| Crystal | System | Method | Remark | Molecular ΔE_ads (negative for binding) [eV] |
|---|---|---|---|---|
| hydroxyl-covered (-111) face of monoclinic-phase HfO2 with 2.3 singly coordinated and 2.3 bridging OH species per nm² | HfCl4 adsorbed on a full inhibitor layer of aniline (bound by aniline + OH* → C6H6N* + H2O; 4.6 per nm²), surface cell area 1.31 nm² | optB88-vdW//r2SCAN+rVV10 | not checked against measurements | -0.46 |